Simulation summary

ωB97M-V//r2SCAN+rVV10 gives atomic F adsorbed on amorphous SiO2 with 4.1 F per nm² (coverage 0.69 per nm²) (remark: not checked against measurements; one small patch, and a learned potential made the glass; the surface is metastable, as it has a lower form; a bond of the surface opens) an adsorption energy, negative when adsorption is favourable of -1.45 eV and an E_ads (vs. ½ F₂) of -0.63 eV. PBE0-D3(BJ)//ωB97X-D3(BJ) gives the gas-phase dissociative ionization e⁻ + TiCpF3 → TiF3 + Cp⁺ + 2 e⁻ (remark: not checked against measurements) an Eth (thermochemical, 0 K) of 11.30 eV. HSE06 on r2SCAN+rVV10 geometries gives planar-constrained hexagonal h-Al₀.₇₅Sc₀.₂₅N with 8.33% of the cations replaced by Ga (clamped to the wurtzite phase's (0001) plane at -1% biaxial strain, one quasi-random Al32Sc12Ga4N48 cell) (remark: not checked against measurements) a valence-band edge referenced to that of the wurtzite film, with anion-site alignment of 1.56 eV and an energy of the lowest unoccupied state measured from the wurtzite film's, with the anions as the common reference of -0.46 eV. HSE06 ΔSCF on r2SCAN+rVV10 geometries predicts that a surface Si atom (bonded to 3 Si, and to Cl of the adsorbate; 0.5 Å below the adsorbate-free surface's top heavy atom; one of 2 alike) beside intact adsorbed InCl3 on clean (100) surface of silicon with p(2×2) ordering of buckled dimers (coverage 0.85 per nm²) (remark: its lab check passed, but had no case like this; partly dissociated, with a bond stretched by over 18%; at best metastable, as a reacted form is lower) has a Si 2p3/2 binding energy (referenced to the vacuum level of the adsorbate-free surface, calibrated to one measured line) of 104.96 eV and a Si 2p3/2 core-level shift with respect to the substrate line of 0.66 eV. r2SCAN on r2SCAN+rVV10 geometries gives a surface N atom (bonded to 2 H and Si, and to Hf of the adsorbate; donating an H bond to N; level with the adsorbate-free surface's top heavy atom) beside intact adsorbed Hf(OMe)4 on β-Si₃N₄ (0001) facet functionalized with NH₂ at 6.0/nm² and NH at 6.0/nm² (coverage 0.67 per nm²) an initial-state Bader charge of N (no core hole) of -1.66 e and a N Bader charge (core-hole state, incl. hole charge) of -1.47 e. hybrid DFT (HSE06) gives an N vacancy near the interface of Si3N4 on the polar faces of GaN (4.0 Å into the amorphous Si3N4 from interface 2, the N face, (000-1), of GaN against Si3N4, at a site bonded to 3 Si) (remark: one site in one model; the defect moves or rebonds away from this site; this method missed its lab check) an Et − Ev (+1/-1), GaN of 3.14 eV, a CTL (+1/-1) depth below the GaN CBM of 0.07 eV, a +1/-1 trap level above the valence band edge of amorphous Si₃N₄ of 2.75 eV and a CTL (+1/-1) depth below the a-Si₃N₄ CBM of 1.70 eV. r2SCAN + Boltzmann transport with a constant relaxation time predicts that dihafnium silicide (Hf₂Si) (I4/mcm, #140) (r2SCAN structure) (remark: this method missed its lab check on Hall coefficients for a constant mean free path; a component's sign depends on the scattering that is assumed; so anisotropic that a polycrystal's value can lie far from the mean) has an ordinary Hall coefficient R0 at 295 K in a weak field parallel to a (negative for electron-like carriers) of 1.92 ×10⁻¹⁰ m³/C, an ordinary Hall resistivity per unit field ρH/B at 295 K for weak B along c (negative for electron-like conduction) of 23.8 ×10⁻¹⁰ m³/C and a low-field ordinary Hall constant at 295 K, averaged over field directions (positive if hole-like) of 9.21 ×10⁻¹⁰ m³/C. PBE0-D3(BJ)//ωB97X-D3(BJ) predicts that the gas-phase ion-pair formation e⁻ + TiCpH → TiCp⁺ + H⁻ + e⁻ (remark: not checked against measurements) has an Eth (thermochemical, 0 K) of 7.95 eV. PBE0-D3(BJ)/SMD//B3LYP-D4 gives the aqueous Sc(OH)₂(H₂O)-OSc(OH)₂(H₂O) + H₂O₂ reaction (Sc–O cleaved, etchant O–O bond preserved, Sc₂O₃ cluster model) (3 further explicit waters, etchant at 1 mol/L, an alternative to the lowest path found, a path on which the metal first binds the new group) (remark: this method missed its lab check; the metal has fewer neighbors than in many solids, so may react far more easily than its film; the metal may hold too few waters; ωB97M-V's barriers on metals are below measured ones; forms with a further bridge, which can be much lower, were left out) an activation free energy at 25 °C (largest rise from the reactants or any earlier minimum) of 52.7 kJ/mol. optB86b-vdW on r2SCAN geometries gives diffusion of interstitial Li in tungsten carbide (WC) (P-6m2, #187) (remark: not checked against measurements) an in-plane migration barrier, (001) plane of 5.06 eV, an upper limit on the migration energy for diffusion in all three dimensions of 5.56 eV and a solution energy at the highest saddle point, relative to bulk Li of 7.61 eV. PBE0-D3(BJ) predicts that gaseous SiH3(OSiH3) has a Si-H internuclear separation (center-ligand) of 1.485 Å, a Si-O internuclear separation (center-ligand) of 1.635 Å, an intrinsic atomic orbital (IAO) charge of the central Si atom of 0.92 e and a QTAIM atomic charge q(Si) at the central atom of 2.88 e. ωB97M-V/SMD//B3LYP-D4 with 12 explicit outer waters gives the complexation equilibrium [Pb(H₂O)₆]²⁺ + H₃SiO₄⁻ ⇌ [Pb(H₃SiO₄)(H₂O)₃]⁺ + 3 H₂O in water (ligand, in any protonation state: silicate) (remark: this method missed its lab check; the method's mean absolute error on like measurements is 1.8 log units) a log10 of the stability constant at 25 °C of 4.3 and a standard reaction Gibbs energy at 25 °C of -24.6 kJ/mol.